Simulation summary

the reaction cyclo[CCCH2CHCCCH2CH]* → CCH2CHCCCH2CHC* on Ir(111) by RPBE//rev-vdW-DF2 (remark: not checked against measurements) => ΔE_rxn (species adsorbed separately) -0.69 eV
rutile-phase TiO₂ containing 1 Al in place of Ti and 1 F in place of O per 8 formula units, (101) film strained to lattice-match MoO₂, minimum-energy configuration among those sampled, P1 space group by r²SCAN+rVV10 (remark: not checked against measurements; for one orientation of the dopants) => average length of the bonds to aluminum 1.910 Å, shortest nearest-neighbour bond length at Al sites 1.870 Å, effective co-ordination number of aluminum 5.8, maximum aluminum offset with respect to its site in the ideal structure 0.02 Å, average length of the bonds to titanium 1.945 Å, shortest nearest-neighbour bond length at Ti sites 1.767 Å
3C-SiC [F-43m], Sr on C's site, charge +4, no free-carrier scattering, 1e20 defects/cm³ by HSE06 (partly with r²SCAN force constants) + T-matrix and Boltzmann transport (remark: the same calculation in r2SCAN missed its lab check on dopants that give free carriers; the defect's scattering is probably a little low; from a small supercell, whose images affect the defect strongly; rough, as an atom is too loosely held to be harmonic) => phonon thermal conductivity at 300 K with defect-induced force-constant changes but no mass difference 187 W m⁻¹ K⁻¹
two-atom system of uncharged H and F in free space, lowest electronic state found, head-on collision, vs. center-of-mass energy by scalar-relativistic r²SCAN (remark: not checked against measurements) => r_min(E = 1000 eV) 0.0823 Å
amorphous InGaZnO4 of low density (5.53 g/cm³), H atom (neighbours Zn at 1.76 Å (which has 3 O), In at 1.94 Å (5 O); nearest O at 2.44 and 2.51 Å) at interstitial H (charge -1; as H on metal; nearest metals Zn at 1.8 Å, In at 1.9 Å, Zn at 2.5 Å, Ga at 2.8 Å and In at 3.1 Å) by LAK on r²SCAN geometries (remark: such values missed their lab check, which had only other elements; a learned potential made the glass; usually not the lowest form at this charge) => ²H QCC (C_Q) -0.033 MHz, EFG tensor asymmetry 0.71
the gas-phase dissociation RhF2⁺ → RhF + F⁺ by ωB97M-V//ωB97X-D3(BJ) (remark: not checked against measurements) => energy of dissociation at 0 K 10.96 eV
Si(100)-(2×1), with one Cl on each dimer atom, etch step (*Ge)2SiCl2 + Cl2(g) → (*Ge)SiCl3 + *GeCl (Cl2 breaking the Si-Ge back bond; once the site has reacted with 1 Cl2; Ge in place of three of the site's Si neighbours), 1.18 nm² cell by r²SCAN+rVV10 (remark: includes the strain of a crowded layer) => Si-Cl distance of the newly formed bond in the product 2.08 Å, Ge-Cl distance of the newly formed bond in the product 2.27 Å
p(2×1)-O/Mo(110) (0.5 ML, threefold hollow), Ti atom (in Cl3Ti; bonded to 3 Cl, and to 2 O of the surface) of the adsorbed product of the step TiCl4 → TiCl3* + Cl*, θ = 0.89 nm⁻² by RPBE ΔSCF on r²SCAN+rVV10 geometries (remark: not checked against measurements; the product may have lower forms; less sure for a transition metal in a compound) => EB(Ti 2p3/2) + Φ(adsorbate-free surface) − EB(Ti 2p3/2 of Ti bonded to 4 Cl in gas-phase TiCl₄) -4.12 eV
initially bare TiN(100), then modified (N replaced by 2 O: 2.8 per nm²), recoil ejection of TiO from the surface, kick along the outward normal to the group TiO as a whole, which has 3 Ti-N and 2 Ti-O bonds to the surface and whose Ti lies 1.64 Å below the highest atom, 0.71 nm² cell at 0 K, one trajectory after a recoil of 6.981 eV by r²SCAN molecular dynamics => E_kin,⊥(TiO) at t = 13.03 fs 5.89 eV, E_kin,⊥(TiO) at t = 24.05 fs 4.42 eV, E_kin,⊥(TiO) at t = 40.03 fs 2.71 eV, E_kin,⊥(TiO) at t = 59.68 fs 1.57 eV, E_kin,⊥(TiO) at t = 84.94 fs 1.02 eV, E_kin,⊥(TiO) at t = 115.82 fs 0.73 eV
parallel-aligned MoSe₂ bilayer undergoing in-plane interlayer translation from AbA BcB to AbA CaC registry, 2 GPa pressure applied perpendicular to the layers, first letter is the lowest site, anion sites in capitals by HSE06-D3(BJ) on r²SCAN+rVV10 geometries (remark: not checked against measurements) => change in the potential step ΔV = V(vacuum above) − V(vacuum below) 146.0 mV, out-of-plane 2D switchable polarisation (magnitude of ΔPz/2) 0.647 pC/m
monoclinic HfO₂(010) sandwiched between Mo(110) electrodes with 5.6 additional O atoms/nm², Mo atom (bonded to 10 Mo at 2.58 to 3.21 Å and 2 Hf at 3.18 to 3.65 Å; 2.0 Å from the defect's centre; in the electrode's outer plane) at an O vacancy (1.9 Å into the monoclinic HfO2(010) from the electrode's outer plane) in a stack by r²SCAN ΔSCF (remark: atoms' shifts narrowly missed their lab check; one small model of the interface) => EB(Mo 3d5/2) relative to EF, calibrated to one measured peak 227.72 eV, Mo 3d core-level shift relative to the mean binding energy inside the defect-free electrode -0.42 eV
amorphous Si3N4, reaction Si-N + H2S → Si-SH + H-N of one molecule with one Si-N bond, at one 1.74 Å bond picked as typical, with the attacked Si bonded to 4 N, and the leaving N to 3 Si at angles of 109° and 130° to the bond by r²SCAN+rVV10 (remark: barely checked against measurements; a learned potential made the glass; other bonds change too; probably about 0.2 eV too low, to judge by coupled cluster on molecules; includes the molecule's move from another atom, where it may react more easily; the attacked bond doesn't fully break) => transition-state energy above the molecule's lowest state beside the bond 0.91 eV
reaction [Pt(H₂O)₄]²⁺ + CH₂N₅⁻ ⇌ [Pt(CH₃N₅)(OH)(H₂O)₂]⁺ + H₂O in aqueous solution, ligand, in any protonation state: 5-aminotetrazolate by r²SCAN-D4/SMD//B3LYP-D4 with 12 explicit outer waters (remark: the same calculation in ωB97M-V/SMD missed its lab check; the method's mean absolute error on like measurements is 1.9 log units) => common logarithm of the equilibrium binding constant at 25 °C 13.7
CH₃C(CH₂)₂NH₂* dissociation to CH₃C(CH)(CH₂)NH₂* and H* on the Mo/N termination of β-Mo₂N(001) by harmonic transition-state theory on RPBE//rev-vdW-DF2 => 200 °C forward rate constant, log10(k/s⁻¹) 6.5, 300 °C forward rate constant, log10(k/s⁻¹) 7.7, 400 °C forward rate constant, log10(k/s⁻¹) 8.5, log10 of the reverse rate coefficient in s⁻¹ per surface site at 300 °C, for unit coverages of the reacting species 7.3
reaction 2 Rh(acac)(CO)2(g) + 5 Al(CH3)3(g) → Rh2Al5(s) + 2 CH3CCC(CH3)O(g) + 13/2 C2H2(g) + 6 CO(g) + 17 H2(g), acac: acetylacetonate by rev-vdW-DF2 (remark: this method missed its lab check, putting depositions too far uphill) => electronic energy change of the reaction, ΔE 26.09 eV, Gibbs free energy change at 200 °C for gaseous reactants and products each at 1 bar 8.02 eV, Gibbs free energy change at 300 °C for gaseous reactants and products each at 1 bar 5.01 eV, Gibbs free energy change at 400 °C for gaseous reactants and products each at 1 bar 1.97 eV
TiO₂ (rutile), strained (111) film, lattice-matched in plane to IrO₂, C2/m structure by HSE06 on r²SCAN+rVV10 geometries (remark: not checked against measurements; its symmetry isn't settled) => calculated band gap Eg 3.47 eV